Compound & Symmetry & Method & Result \\
\hline
MgAgCu$_{2}$ & P4/mmm, no. 123 & PBEsol & bulk modulus 107 GPa \\
HfMoN$_{2}$ & Pmmn, no. 59 & PBEsol & volume 11 Å³ per atom \\